| Compound | Symmetry | System | Method | Remark | Result |
|---|---|---|---|---|---|
| BSG (Si₃₀B₈O₇₂, B:Si = 4:15) | - | reaction B-O + HF → B-F + H-O of one molecule with one B-O bond, at one 1.36 Å bond picked as typical, with the attacked B bonded to 3 O, and the leaving O to 1 B and 1 Si at an angle of 143° to the bond, at the transition state | r2SCAN+rVV10 | the glass is a bond-switching model | Bader charge on B at the site of attack 2.44 e; AIM charge on the departing oxygen atom -1.56 e; Bader effective charge of the F atom originating from the molecule -0.78 e; AIM charge on the hydrogen atom being transferred 0.69 e |
| single Li atom on free-standing pristine h-BN monolayer | - | - | rev-vdW-DF2 on r2SCAN+rVV10 geometries | the same calculation in r2SCAN+rVV10 missed its lab check | depth of the deepest binding site below the free-atom energy (positive if bound) 0.18 eV; transition-state energy for penetration relative to the free atom 6.54 eV |
| gas-phase dissociative ionization e⁻ + MePO3H2 → CH2P(O)(OH)2 + H⁺ + 2 e⁻ | - | parent molecule: methylphosphonic acid | ωB97M-V//ωB97X-D3(BJ) | not checked against measurements | 0 K thermochemical limit for the reaction 17.87 eV |
| Ti₅Si₃ | P6₃/mcm | V_{Si} | DFT (PBEsol) | the same calculation in r2SCAN missed its lab check on diffusion in compounds; a lower path may exist | migration barrier perpendicular to the c axis 4.03 eV; Ea for diffusion in the a–b plane, formation energy included, stoichiometric material at 300 °C 6.19 eV |
| oxidative addition Pt(CH₃)₂(g) + N₂H₄(g) → Pt(CH₃)₂(NH₂)₂(g) | - | - | CCSD(T)//ωB97X-D3(BJ) | the same calculation in ωB97M-V missed its lab check on transition metals' reaction enthalpies | ΔrH(298 K) -135.4 kJ mol⁻¹ |
| amorphous In-Ga-Zn oxide (In:Ga:Zn = 2:1:1) | - | O atom (bonded to 2 In and 1 Ga; 3.39 Å from the defect) at an O vacancy (charge 0; the missing O was bonded to 3 In and 1 Ga; nearest metals In at 1.8 Å, Ga at 1.9 Å, In at 2.6 Å, In at 3.4 Å and In at 3.6 Å) | HSE06 on r2SCAN geometries | such values missed their lab check; a learned potential made the glass | nuclear quadrupole coupling constant C_Q of ¹⁷O 4.91 MHz |
| amorphous Al2O3 with 7.2 OH per nm² | - | reaction [C2H5O]* + Mo(NtBu)2(NMe2)2 → NMe2* + [C2H5O]Mo(NtBu)2(NMe2) (Mo(NtBu)2(NMe2)2 = bis(tert-butylimido)bis(dimethylamido)molybdenum) at a full inhibitor layer of ethanol (bound by EtOH + OH* → C2H5O* + H2O; 5.4 per nm²), 1.11 nm² cell | optB88-vdW//r2SCAN+rVV10 | not checked against measurements; from a constrained structure, not a true saddle; one patch of a glass that a learned potential made; the constraint may raise the top; the products lie above the transition state; the slab has a lower form | ETS relative to the separated reactants 0.70 eV |
| adlayer of tmeda on Ni/Si-terminated NiSi(111) | - | 1.16 nm² cell, tmeda: tetramethylethylenediamine | rev-vdW-DF2 | not checked against measurements | adsorption energy per adsorbate averaged over the adlayer, 0.9 per square nanometre, negative if bound -1.73 eV; adsorption energy per adsorbate averaged over the adlayer, 1.7 per square nanometre, negative if bound -1.40 eV; adsorption energy per adsorbate averaged over the adlayer, 2.6 per square nanometre, negative if bound -1.30 eV |
| removal of one oxygen atom from an isolated MoO₂(NH₂)₂ molecule to leave MoO(NH₂)₂ | - | - | CCSD(T)//ωB97X-D3(BJ) | not checked against measurements; some of this molecule's thresholds have a large triples correction; a ground state's spin is unsure | D_0 6.72 eV |
| the gas-phase reaction Al(C2H5)Br2 → AlBr2 + C2H5 | - | - | r2SCAN+rVV10//PBE0-D3(BJ) | not checked against measurements | ΔrH(298 K) 290.2 kJ mol⁻¹ |
| gaseous PtF3 | - | name: platinum trifluoride | ωB97X-D3(BJ) | - | smallest platinum–fluorine internuclear separation (central atom to ligand) 1.858 Å; longest center-to-ligand Pt–F distance 1.875 Å; narrowest F–Pt–F angle 92 °; maximum bond angle θ(F-Pt-F) 175 ° |
| the gas-phase reaction ZrH(OMe)3 → ZrH(OMe)2 + OMe | - | - | PBE0-D3(BJ) | - | Zr-L bond length in the reactant (L = leaving ligand, bound through O) 1.913 Å; total WMBO to the leaving ligand 1.01; relaxed force constant of the cleaved bond, before cleavage 387 N/m; QTAIM charge of the leaving ligand in the reactant -0.64 e; vertical bond dissociation energy, electronic energy only 514 kJ mol⁻¹ |
| β-Si3N4(0001) with 6.0 NH2 and 6.0 NH per nm² | - | O atom (in C4H10AlO; bonded to C and Al; accepting 3 H bonds from N) of the adsorbed product of the step N-H* + AlMe2(OiPr) → N-AlMe(OiPr)* + CH4, coverage 0.67 per nm² | r2SCAN on r2SCAN+rVV10 geometries | the product may have lower forms | atoms-in-molecules (AIM) charge on O in the ground state -1.35 e; net Bader charge of the core-ionized oxygen atom, core-hole charge included -0.78 e; adsorbate's uptake of Bader electrons in response to core ionisation (overstates the charge transfer) 0.16 |
| (001)-oriented monoclinic HfO₂ on amorphous SiO₂ | - | O atom (bonded to 1 O at 1.44 Å, 1 Si at 1.76 Å and 1 Hf at 2.22 Å; 4.1 Å from the defect's centre; 0.5 Å into the monoclinic HfO2 from the interface) at an O vacancy with 2 La in place of 2 Hf beside it (charge +2; 1.0 Å into the monoclinic HfO2 from the interface) in a stack | HSE06 hybrid DFT | one small model of the interface | oxygen partial atomic charge (IAO scheme, ground state) -0.43 e |
| O_i defect in amorphous In-Ga oxide, cation ratio In:Ga = 1:1 | - | at a site where it rests at charge 0 as a peroxide ion, with O bonded to Ga at 1.91 Å, In at 2.34 Å, and O bonded to In at 2.13 Å, In at 2.28 Å, Fermi level at the conduction band minimum, against ½O2 | HSE06 hybrid DFT | a learned potential made the glass; not checked against measurements, and a related check on crystals missed; one site in one model; includes a lasting rearrangement of the glass | charged-state formation energy (q = 0) 0.99 eV; charged-state formation energy (q = -2) -1.41 eV |
| amorphous Ga2O3 | - | one H2 molecule, at one cell's bottleneck, in a ring of 5 Ga and 5 O atoms, centred 1.83 Å from the nearest atom of the undisturbed glass, closest contact H to O 1.72 Å, at the transition state | r2SCAN+rVV10 | a learned potential made the glass; bonds of the glass change; for the intact gas, which may also react with the glass | Bader charge q_mol of the molecule -0.02 e; separation of the bonded atoms in the molecule 0.758 Å; greatest distance moved by any atom of the glass 0.47 Å; glass deformation energy E_def 0.44 eV |
| pseudomorphic Re/Rh(111) | - | - | rev-vdW-DF2 | the same calculation in r2SCAN+rVV10 missed its lab check on wetting | ΔE per atom for adding monolayer 1 from unstrained bulk metal (< 0 for wetting) 0.22 eV; incremental formation energy per atom of layer 2 vs. unstrained bulk metal -0.09 eV; incremental formation energy per atom of layer 3 vs. unstrained bulk metal -0.01 eV; energy per unit area to cover the bare substrate with one monolayer taken from the bulk metal 0.55 J/m²; first-layer binding energy per atom with respect to isolated gas-phase atoms (positive if bound) 7.87 eV; burial energy per atom of the first monolayer, below the substrate's top layer -0.70 eV |
| anatase TiO₂ supercell of 16 formula units with 2 Ti replaced by Dy and 1 O vacancy | - | lowest arrangement found, stress-free, space group Pm, the ideal anatase cell's axes a ≤ b | DFT-LDA | not checked against measurements; the anatase cell is probably only metastable; functionals disagree on whether it's polar; the cell is polar, so this may be a frozen ferroelectric's response; includes local shifts around the defects | P_ionic from formal oxidation states 2.1 μC/cm² |
| a-In–Ga–Zn–O with cation ratio In:Ga:Zn = 1:3:6 | - | O atom (neighbours Ga at 1.87 Å (which has 4 O), Ga at 1.91 Å (4 O), Ga at 1.91 Å (4 O)), defect-free, quenched sample 3 | LAK ΔSCF on r2SCAN geometries | not checked against measurements; a learned potential made the glass | ΔBE(O 1s) relative to the O mean in the defect-free film 0.82 eV |
| a-In–Ga–Zn–O with cation ratio In:Ga:Zn = 3:2:1 | - | O atom (bonded to 3 In and 1 Ga; 2.58 Å from the defect) (the higher in shift of 2 such) at an O vacancy holding one H (charge +1; as H on metal; the missing O was bonded to 2 In and 2 Ga; nearest metals Ga at 2.1 Å, In at 2.2 Å, In at 2.2 Å, Ga at 2.4 Å and In at 3.5 Å) | r2SCAN meta-GGA | not checked against measurements; a learned potential made the glass; without the cell's charged background, about 0.2 eV higher per unit of positive charge; with the core hole its sign may differ | initial-state O 1s core-level binding energy shift relative to the O average in the defect-free film 0.48 eV; initial-state ΔBE(O 1s) vs. the same atom without the defect 0.45 eV |
| antipolar orthorhombic (Pbca) Hf0.5Zr0.5O2 with Mg on 3.12% of the cation sites and compensating vacancies on 1.56% of the O sites | - | clamped to the polar phase's (111) plane at +2% biaxial strain, in its own lowest orientation, one quasi-random Zr16Hf15MgO63 cell | r2SCAN+rVV10 | - | CN_eff(O) 3.4; average bond length of O 2.151 Å |
| SiClF₃* → SiF₃* + Cl* on the Si-terminated C54-TiSi₂(111) surface | - | - | harmonic transition-state theory on optB88-vdW//rev-vdW-DF2 | the same calculation in rev-vdW-DF2 missed its lab check on barriers | log10(k1/s⁻¹), forward step, T = 200 °C 4.5; log10(k1/s⁻¹), forward step, T = 300 °C 5.8; log10(k1/s⁻¹), forward step, T = 400 °C 6.7; common logarithm of the rate constant of the back reaction in s⁻¹ per site, at 300 °C and unit coverages 2.1; log10 of the reactive sticking probability at 300 °C -7.2 |
| surface reaction TiHCl₃* + H* → TiCl₃* + H₂* on the Al-terminated Al₃Ti(110) surface | - | - | rev-vdW-DF2 | this method puts whole depositions too far uphill | ΔE_rxn (species adsorbed separately) 0.65 eV |
| adatom of Se on free-standing monolayer WSe2 (2H) under 2% biaxial compression | - | - | r2SCAN+rVV10 | not checked against measurements | binding energy of the free neutral atom to the sheet (positive if bound) 1.25 eV |